Within r2SCAN+rVV10 with HSE06 band edges, S vacancy in HfS2 [R-3m] (site 6c at 0 0 0.21, in the growth that favours it most) (remark: further charges may be stable) is found to have a formation energy with Fermi level in mid gap of 1.09 eV.
Within HSE, the point defect Sr_i in Sr6SnO8 [Fm-3m, #225] (remark: further charges may be stable) is found to have a transition level above valence band (+2/+1) of 3.82 eV, a transition level below conduction band (+2/+1) of 0.15 eV, a transition level above valence band (+1/0) of 3.93 eV and a transition level below conduction band (+1/0) of 0.04 eV.
Within r2SCAN with HSE06 band edges, the point defect Li_Zn in ordered Mg0.5Hg0.25Zn0.25S [I-42m, #121] (in the growth that favours it most) is found to have a formation energy with Fermi level in mid gap of 0.40 eV.
Within r²SCAN, AuSc3O6(100) surface [P-1, #2] (O termination above Sc) is found to have a surface energy of 1.50 J/m2.